{"formula": "Sr₄Ca₂Mn₂TiGe₃O₁₈", "sg": "P3̄", "xc": "HSE", "calculated band gap [eV]": 3.02}
{"formula": "Pr₃Ag₃Sb₄", "sg": "I4̄3d", "xc": "HSE", "remark": "4f levels left out", "calculated band gap [eV]": 0.75}